Crystal	Symmetry	System	Method	Remark	Isotropic hyperfine parameter a(⁶⁹Ga) [MHz]	Anisotropic part (A∥ − a_iso)/2 of the ⁶⁹Ga hyperfine interaction [MHz]
GaN	-	(Fe_Ga + P_N) complex, charge +1, spin 2, about C3v symmetry, nucleus: Ga with 4 N at 1.94 to 1.99 Å, 4.76 Å from the atom with the most spin	r2SCAN on HSE06 geometries	may be spin-contaminated; the isotropic part lacks core polarization; in a test radical the isotropic part was over 25% off the all-electron value	0.91	0.40
beta-Ga2O3	-	(Fe_Ga + Si_Ga) complex, charge +1, spin 5/2, on the Ga site with 4 O at a mean 1.84 Å and the Ga site with 6 O at a mean 2.00 Å, about Cs symmetry, nucleus: Ga with 4 O at 1.83 to 1.86 Å, 3.28 Å from the atom with the most spin, mean of 2 alike	PBEsol on HSE06 geometries	the isotropic part lacks core polarization	8.24	0.91
rutile GeO2	-	(Ga_Ge + Si_Ge) complex, charge +1, spin 1, about Cs symmetry, nucleus: Ga with 6 O at 1.87 to 2.10 Å, part of the defect, 2.1 Å from the atom with the most spin	PBEsol on HSE06 geometries	not a gapped ground state in this method; the isotropic part lacks core polarization	-27.6	-0.47
AsGa	-	Ti_i defect, charge +1, spin 3/2, about Td symmetry, nucleus: Ga with 4 As at 2.39 to 2.53 Å and 1 Ti at 2.63 Å, 2.63 Å from the atom with the most spin, mean of 4 alike	DFT-HSE06	the isotropic part lacks core polarization	-2.21	4.60
GaP	-	Cr_Ga defect, charge -2, spin 5/2, about Td symmetry, nucleus: Ga with 4 P at 2.36 to 2.37 Å, 5.44 Å from the atom with the most spin, mean of 6 alike	DD-PBE0 on HSE06 geometries	the isotropic part lacks core polarization	1.26	0.09
α-Al2O3	R-3c, rhombohedral	(C_Al + Ga_Al) complex, charge +2, spin 1/2, about C1 symmetry, nucleus: Ga with 5 O at 1.81 to 2.12 Å, part of the defect, 4.26 Å from the atom with the most spin	r2SCAN on HSE06 geometries	the isotropic part lacks core polarization; in a test radical the isotropic part was over 25% off the all-electron value	-4.98	0.63
MgO	-	(Ga_Mg + Ga_Mg) complex, charge +1, spin 1/2, about C2v symmetry, nucleus: Ga with 6 O at 2.03 to 2.04 Å, part of the defect, 3.07 Å from the atom with the most spin	DFT-HSE06	this charge is never the stable one; the isotropic part lacks core polarization	115	-0.15
α-quartz O2Si	P3_221, trigonal	(Ga_Si + Ga_Si) complex, charge -1, spin 1/2, about C1 symmetry, nucleus: Ga with 4 O at 1.78 to 1.90 Å, part of the defect, 1.9 Å from the atom with the most spin	DD-PBE0 on HSE06 geometries	the isotropic part lacks core polarization	-79.3	1.73
InGaZnO4	P2/m	W on In's site next to a vacancy of Ga, Ga and Zn ordered in rows, charge -1, spin 1/2, on the In site with 6 O at a mean 2.19 Å, about C1 symmetry, nucleus: Ga with 5 O at 1.85 to 2.15 Å, 3.67 Å from the atom with the most spin	DD-PBE0 on HSE06 geometries	sensitive to the k-mesh; the isotropic part lacks core polarization	26.9	1.20